Computed values

| crystal | case | functional | remark | result |
|---|---|---|---|---|
| reactant complex of the gas-phase reaction Si(CH3)3(N(CH3)2) + cyclo[OSiH2OSiH2] → Si(CH3)3(OSiH2OSiH2N(CH3)2) | singlet; second reactant: a molecular model of a siloxane ring of two Si; surface modeled: silica | r²SCAN-D4//ωB97X-D3(BJ) | not checked against measurements | enthalpy minus the summed enthalpies of the isolated reactants, all at 298 K -53.1 kJ/mol |
| CaF2-type AuAl2(110) with a single adsorbed F atom per supercell | surface area per cell: 153 Å² | r²SCAN | the bare face reconstructs in this cell | mean Al–F bond distance across the interface between added atoms and substrate 1.85 Å |
| gas-phase reaction Cu(NEt2) → Cu(NHEt) + C2H4 | - | transition-state theory on CCSD(T)//PBE0-D3(BJ) | not checked against measurements | lg(k∞/s⁻¹) at T = 200 °C -11.5; lg(k∞/s⁻¹) at T = 300 °C -7.1; lg(k∞/s⁻¹) at T = 400 °C -4.0 |
| interstitial C near the interface of SiO2 on 4H-SiC(11-20) | 4.7 Å into the amorphous SiO2 from interface 1, bonded to 2 O + 1 Si at charge +2, bonded to 1 O + 2 Si at charge -2 | HISS | one site in one model; shallow levels aren't counted; includes a wider rearrangement of the stack | thermodynamically stable charge state with EF at the 4H-SiC valence band maximum 2 e; stable charge state at the CBM of 4H-SiC -1 e |
| amorphous InGaZnO4 (cooled at 270 K/ps) | H atom (neighbours Zn at 1.70 Å (which has 4 O); nearest O at 2.33 and 2.37 Å) with the most spin in its sphere at interstitial H (charge 0; as H on metal; nearest metals Zn at 1.7 Å, Ga at 2.4 Å, Zn at 2.5 Å, Ga at 2.8 Å and In at 3.0 Å) | HSE06 on r²SCAN geometries | a learned potential made the glass; the structure isn't a minimum in HSE06; this form is never the stable one in HSE06 | ¹H isotropic hyperfine parameter a 980 MHz; ¹H hyperfine coupling tensor principal component (smallest in magnitude) 976 MHz; middle eigenvalue of the ¹H hyperfine matrix (ordered by magnitude) 981 MHz; ¹H HFCC (largest-magnitude principal component) 982 MHz |
| the gas-phase dissociation CoCp(PH3) → Co(PH3) + Cp | - | B2GP-PLYP-D3(BJ)//ωB97X-D3(BJ) | not checked against measurements; a ground state's spin is unsure | bond dissociation energy at 0 K 4.07 eV |
| amorphous phase of In-Ga-Zn-O with 5:1:6 cation stoichiometry | Zn atom (bonded to 4 O at 1.90 to 1.99 Å), pristine, quenched model 2 | LAK on r²SCAN geometries | such values missed their lab check; a learned potential made the glass | zinc-67 quadrupolar coupling C_Q -14.6 MHz |
| two-atom system of uncharged Mg and Y in free space | lowest state found, φ defined by V(r) = (Z_1Z_2e²/4πε_0r)φ(r) | scalar-relativistic r²SCAN | not checked against measurements | screening function Φ(R = 1.1 Å) 0.0112; screening function Φ(R = 1.2 Å) 0.00851; screening function Φ(R = 1.3 Å) 0.00640; screening function Φ(R = 1.4 Å) 0.00482; screening function Φ(R = 1.5 Å) 0.00366; screening function Φ(R = 1.6 Å) 0.00282 |
| Ru(0001), with a full layer of H in fcc hollows | surface Ru atom (bonded to 2 H and 9 Ru, and to N of the adsorbate; 0.2 Å above the adsorbate-free surface's top heavy atom) beside reacted Sn(NMe2)4 (split into C6H18N3Sn (on Ru) and C2H7N (with H from the slab, with no bond to the surface)), coverage 0.99 per nm² | PBEsol ΔSCF on r²SCAN+rVV10 geometries | its lab check passed, but had no case like this; other products may be lower | BE(Ru 3d5/2) relative to the Fermi edge with single-line experimental calibration 279.93 eV; EB(Ru 3d5/2) − EB(substrate Ru 3d5/2) -0.06 eV |
| HfO2 on SiO2 (both amorphous) | added F atom (bonded to 1 Si at 1.63 Å and 1 Hf at 2.33 Å with an angle of 125°; 0.1 Å into the amorphous HfO2 from the interface) at an O vacancy with added F (charge +1; 0.1 Å into the amorphous HfO2 from the interface) in a stack | r²SCAN ΔSCF on HSE06 geometries | atoms' shifts narrowly missed their lab check; one small model of the interface | F 1s core-level binding energy referenced to the a-HfO2 VBM (calibrated against one experimental line) 686.12 eV |
| substrate-free Hf0.5Zr0.5O2 film with a thickness of 8 cation layers, cut parallel to the (101) plane of the polar Pca21 crystal | polar axis c, Hf and Zr in alternate planes, at +3% biaxial strain, with 1 × (OH⁻ added on the positive face and H⁺ added on the negative face) per 39 Å² cell | one-shot HSE06 on r²SCAN+rVV10 orbitals and geometries | not checked against measurements | relative energy of the identically strained bulk counterpart (unstrained monoclinic P21/c bulk taken as zero) 127.4 meV per cation |
| SiMe3(OMe) adsorbed on amorphous HfO2 with 6.7 OH per nm² | coverage 0.84 per nm², intact | RPBE-D3//r²SCAN+rVV10 | not checked against measurements; one small patch, and a learned potential made the glass | adsorption energy, defined as E(adsorbate/surface) − E(surface) − E(free adsorbate) -1.14 eV |